amorphous phase of In-Ga-Zn-O with 1:1:2 cation stoichiometry, H atom (of a hydroxyl; nearest O at 1.000 and 1.63 Å; its O has Zn at 1.97 Å (which has 6 O), Ga at 2.17 Å (5 O), In at 2.22 Å (5 O)) at interstitial H (charge -1; as a hydroxyl; nearest metals Zn at 2.5 Å, Zn at 2.5 Å, Zn at 2.6 Å, Ga at 2.7 Å and In at 2.8 Å)
functional: LAK on r2SCAN geometries
remark: such values missed their lab check, which had only other elements; a learned potential made the glass; metals trap two of the electrons, and in HSE06 such forms are almost never as stable as charge +1; includes a lasting rearrangement of the glass
²H C_Q: 0.185 MHz
asymmetry parameter of the nuclear quadrupole interaction: 0.04

CF2/Rh(111), clean surface, coverage 1.01 per nm², intact
functional: rev-vdW-DF2
remark: the same calculation in r2SCAN+rVV10 missed its lab check
binding energy to the surface (negative if bound): -2.72 eV

TiCl4 + Al(C2H5)3 → Ti(C2H5)Cl3 + Al(C2H5)2Cl ligand-exchange transition state in the gas phase, singlet path, step 1 of 2
functional: ωB97X-D3(BJ)
distance between the Al and Cl atoms that become bonded in the reaction: 2.54 Å
aluminum-chlorine bond order from Mayer analysis for the bond that the reaction forms: 0.26

perovskite SrZrO3 with 4 Sr replaced by Ba in a supercell of 8 formula units, one quasi-random cell, stress-free, space group Pmm2, pseudocubic axes a ≤ b ≤ c
functional: PBEsol
remark: the same calculation in PBEsol on the r2SCAN+rVV10 structure missed its lab check
high-frequency dielectric constant along a: 4.79
electronic dielectric constant ε∞ along b: 4.79
high-frequency dielectric constant along c: 4.87